With r2SCAN+rVV10, we obtain for Cmcm BaPd(010) on Fm-3m K2S(111) a shortest distance across of 3.38 Å and an interface dipole of 1.51 eV.

Calculations on a-HfO2 with a Ca3Pt overlayer with r2SCAN with HSE06 band edges (remark: a learned potential made the glass; doubtful) yield a hole barrier of 4.57 eV.